DFT results

1. BaFe2O4 (space group Cmc21): r2SCAN+U net spin moment 0.00 μB per atom